DFT results

With HSE06, we obtain for monoclinic Li3BaP2 [#12] a theoretical electronic band gap of 1.03 eV.